Calculated properties

Crystal, Case, Theory, Remark, Excess energy over a mechanical mixture of 0.5 perovskite SrTiO3 and 0.5 perovskite LaGaO3 [meV per formula unit]
perovskite SrTiO3 with 4 La for Sr and 4 Ga for Ti in 8 formula units, "one quasi-random cell, stress-free", DFT (LDA), not checked against measurements, 5.3